## bare (111)-oriented nickel surface, O atom (in ClMoO2; bonded to Mo, and to 2 Ni of the surface) of reacted MoO2Cl2 (split into ClMoO2 (on Ni) and Cl (on Ni)), coverage 1.20 per nm²
RPBE ΔSCF on r2SCAN+rVV10 geometries results
remark: not checked against measurements; other products may be lower
O 1s BE shift (after adding the work function of the surface without adsorbates, reference: O attached to Mo in MoO₂Cl₂ vapor): -3.02 eV

## AlN (aluminum nitride), complex of H in an interstitial position and a Mg dopant on an Al site, charge +1, spin 1/2, about Cs symmetry, nucleus: Mg with 4 N at 1.98 to 2.23 Å, part of the defect, 2.23 Å from the atom with the most spin
PBEsol on HSE06 geometries results
remark: the isotropic part lacks core polarization
A_iso(²⁵Mg): 4.38 MHz
b(²⁵Mg) = (A∥ − a)/2: -1.11 MHz

## clean (100) facet of the cubic polymorph of TaN (distorted structure), surface Ta atom (bonded to 5 N, and to S of the adsorbate; 0.7 Å below the adsorbate-free surface's top heavy atom) beside intact adsorbed thiophene, coverage 0.65 per nm²
r2SCAN ΔSCF on r2SCAN+rVV10 geometries results
remark: its lab check passed, but had no case like this; the thin slab distorts; the surface is metastable, as it has a lower form; the slab is probably too thin, so it may be 0.4 eV off; its calibration, in a metal, may not carry over
Ta 4f7/2 core-level binding energy relative to EF (calibrated against one experimental peak): 23.90 eV

## gaseous ReO3, name: rhenium trioxide
binary-encounter-Bethe (BEB) theory on G0W0 levels//ωB97X-D3(BJ) results
remark: not checked against measurements
12 eV total electron ionisation (EI) cross-section: 0.0360 Å²
15 eV total electron ionisation (EI) cross-section: 0.608 Å²
20 eV total electron ionisation (EI) cross-section: 2.44 Å²
30 eV total electron ionisation (EI) cross-section: 5.16 Å²
50 eV total electron ionisation (EI) cross-section: 7.78 Å²
70 eV total electron ionisation (EI) cross-section: 8.66 Å²

## aqueous-phase reaction of HF plus H₃O⁺ with the germanium silicate model cluster GeF₃–OSi(OH)₃ that breaks the Ge–O bond, 3 further explicit waters, etchant at 1 mol/L, its parts already together, associative path
LC-ωPBE-D3(BJ)/SMD//B3LYP-D4 results
remark: this method missed its lab check; in ωB97M-V/SMD it lies below a neighboring minimum, so is no barrier from that side
ΔG_TS4 relative to the sum of the isolated reactants (H transfer, T = 25 °C): -11.4 kJ mol⁻¹

## vacancy-compensated La-doped Pca2₁ ZrO₂, La on 6.25% of cation sites and vacancies on 1.56% of O sites, (111) film at -2% biaxial strain, one quasi-random Zr30La2O63 cell, lowest unconstrained path found for polarization reversal in 32 formula units
GGA-PBEsol results
remark: not checked against measurements
transition-state energy for polarization switching, relative to the initial polar state: 26.1 meV per formula unit

## aqueous [Cu(C₄H₄O₄)(H₂O)]⁻ ion, distorted T-shaped, singlet, ligand bound by 2 carboxyl O; ligand, in any protonation state: succinate
B3LYP-D4/C-PCM with no outer waters results
shortest Cu–O(carboxyl) bond length: 1.937 Å
length of the longest copper–carboxyl oxygen bond: 2.181 Å
copper–water bond length: 1.992 Å

## bare (110)-oriented niobium surface, ordered monolayer of the carboxylic acid C19H38O2 (R-COOH → RCOO* + ½ H2, R = octadecyl), 4.34 molecules per nm², 1 per cell
BEEF-vdW on rev-vdW-DF2 geometries results
remark: not checked against measurements
substrate workfunction (WF) before SAM deposition: 4.68 eV